Computed values

Task: estimate the r2SCAN+rVV10 result for the polar Pca2₁ phase of Hf0.5Zr0.5O2 doped with C on 3.12% of anion sites and compensated by vacancies on 3.12% of O sites (at zero stress, single quasirandom Hf16Zr16C2O60 supercell without domain walls, tensor axes: 1 long axis, 3 along P (P = 0 in fluorite)) (remark: not checked against measurements).
Answer: e33 -0.80 C/m2, e31 -0.88 C/m2, e32 -1.12 C/m2, e15 -0.03 C/m2 and e24 0.85 C/m2

Task: estimate the r²SCAN result for polar Pca2₁ HfO2 with cation-site Y and anion-site F fractions of 3.12% and 1.56% respectively (at zero stress, single quasirandom Hf31YO63F supercell without domain walls, tensor axes: 1 long axis, 3 along P (P = 0 in fluorite)) (remark: not checked against measurements).
Answer: e33 -1.26 C/m2, e31 -1.79 C/m2, e32 -1.44 C/m2, e15 -0.29 C/m2 and e24 0.62 C/m2

Q: What does HSE give for polar orthorhombic (Pca21) ZrO2 with Al on 6.25% of the cation sites and H on 3.12% of the anion sites (stress-free, one quasi-random Zr30Al2O62H2 cell, single domain, axis 1 the long one and 3 along the polarization as counted from fluorite) (remark: not checked against measurements)?
A: The e33 is -1.70 C/m2, the e31 is -1.90 C/m2, the e32 is -1.72 C/m2, the e15 is -0.31 C/m2 and the e24 is 0.68 C/m2.

Q: What does HSE give for gallium-doped wurtzite ZnO (12.5% of the cation sites) with 6.25% compensating cation vacancies (zero external stress, random alloy modelled by one Zn39Ga6O48 SQS, no domain walls) (remark: not checked against measurements)?
A: The e33 is 1.16 C/m2, the e31 is -0.41 C/m2, the e15 is -0.38 C/m2 and the effective thin-film piezoelectric coefficient e31,f is -0.96 C/m2.

Task: estimate the r2SCAN+rVV10 result for polar o-ZrO2 co-doped on the cation sublattice with Si (3.12%) and Ti (3.12%) (at zero stress, single quasirandom Zr30SiTiO64 supercell without domain walls, tensor axes: 1 long axis, 3 along P (P = 0 in fluorite)) (remark: not checked against measurements; the polar phase is strongly distorted; functionals disagree widely).
Answer: e33 -2.39 C/m2

Q: What does LDA give for polar orthorhombic (Pca21) HfO2 with Y on 9.38% of the cation sites and V on 9.38% of the cation sites (stress-free, one quasi-random Hf26Y3V3O64 cell, single domain, axis 1 the long one and 3 along the polarization as counted from fluorite) (remark: not checked against measurements)?
A: The e33 is -1.60 C/m2, the e31 is -1.06 C/m2, the e32 is -0.94 C/m2, the e15 is -0.48 C/m2 and the e24 is 0.73 C/m2.

Q: What does GGA-PBEsol give for polar orthorhombic (Pca21) ZrO2 with Sc on 12.5% of the cation sites and Mo on 6.25% of the cation sites (stress-free, one quasi-random Zr26Sc4Mo2O64 cell, single domain, axis 1 the long one and 3 along the polarization as counted from fluorite) (remark: not checked against measurements)?
A: The e33 is -1.88 C/m2, the e31 is -2.35 C/m2, the e32 is -2.12 C/m2, the e15 is -0.43 C/m2 and the e24 is 0.71 C/m2.

Task: estimate the r²SCAN result for polar orthorhombic (Pca21) Hf0.75Zr0.25O2 with Ge on 6.25% of the cation sites (stress-free, one quasi-random Hf23Zr7Ge2O64 cell, single domain, axis 1 the long one and 3 along the polarization as counted from fluorite) (remark: not checked against measurements).
Answer: e33 -1.77 C/m2, e31 -2.92 C/m2, e32 -1.74 C/m2, e15 -0.61 C/m2 and e24 0.75 C/m2

Task: estimate the LDA result for polar orthorhombic (Pca21) ZrO2 with Na on 6.25% of the cation sites and compensating vacancies on 4.69% of the O sites (stress-free, one quasi-random Zr30Na2O61 cell, single domain, axis 1 the long one and 3 along the polarization as counted from fluorite) (remark: not checked against measurements).
Answer: e33 -0.82 C/m2, e31 0.04 C/m2, e32 -1.45 C/m2, e15 0.19 C/m2 and e24 0.70 C/m2

Q: What does GGA-PBEsol give for polar o-ZrO2 co-doped on the cation sublattice with Y (6.25%) and W (3.12%) (at zero stress, single quasirandom Zr29Y2WO64 supercell without domain walls, tensor axes: 1 long axis, 3 along P (P = 0 in fluorite)) (remark: not checked against measurements)?
A: The e33 is -1.62 C/m2, the e31 is -1.75 C/m2, the e32 is -1.81 C/m2, the e15 is -0.26 C/m2 and the e24 is 0.78 C/m2.

Task: estimate the LDA result for polar orthorhombic (Pca21) Hf0.5Zr0.5O2 with Ca on 3.12% of the cation sites and W on 3.12% of the cation sites (stress-free, one quasi-random Hf15Zr15CaWO64 cell, single domain, axis 1 the long one and 3 along the polarization as counted from fluorite) (remark: not checked against measurements).
Answer: e33 -1.63 C/m2, e31 -1.45 C/m2, e32 -1.52 C/m2, e15 -0.19 C/m2 and e24 0.74 C/m2

Task: estimate the r2SCAN+rVV10 result for polar orthorhombic (Pca21) HfO2 with Lu on 6.25% of the cation sites and compensating vacancies on 1.56% of the O sites ((111) film at -2% biaxial strain, one quasi-random Hf30Lu2O63 cell, single domain, axis 1 the long one and 3 along the polarization as counted from fluorite) (remark: not checked against measurements).
Answer: e33 -1.57 C/m2, e31 -0.94 C/m2, e32 -1.41 C/m2, e15 -0.09 C/m2 and e24 0.67 C/m2